At the SevenNet-0 (machine-learned potential) level, monoclinic Sr$_{4}$Ni$_{3}$PdSe$_{8}$ (C2/m, monoclinic) (remark: doubtful: it relaxed to a cell whose proportions differ from the given one's by over 8%) shows a polycrystalline transverse sound velocity of 1.554 km/s and a Debye characteristic temperature from elastic data of 175.7 K.